Simulation summary

Task: estimate the r2SCAN+rVV10//rev-vdW-DF2 result for Ru(dmpd)2 adsorbed on Ru(0001) precovered with 5.0 H per nm² (1.59 nm² cell, dmpd: 2,4-dimethylpentadienyl) (remark: the same calculation in rev-vdW-DF2 missed its lab check on clean surfaces; the search may have missed a lower arrangement of the layer).
Answer: adsorption energy (negative if bound) -1.81 eV and change in adsorption energy from the clean surface (positive if weaker) 0.14 eV

Q: What does r2SCAN+rVV10 give for a loss peak (mostly the O-H stretch of hydrogen-bonded OH2 bonded to Mg) in the infrared difference spectrum (after less before, reacting groups only, field normal to the surface, 20 cm-1 line width) of the step Mg-O-H* + Hf(NMe2)4 → Mg-O-Hf(NMe2)3* + HNMe2 (earlier: MgCp2 binds at O-H and loses Cp as CpH, then H2O replaces the grafted group's Cp with OH, releasing CpH) on α-cristobalite SiO2(101) with 4.9 single silanols per nm² (1.6 nm² cell) (remark: such values missed their lab check in r2SCAN+rVV10; other bonds also changed, which the equation doesn't show; the product may have lower forms)?
A: The harmonic wavenumber is 3255 cm-1.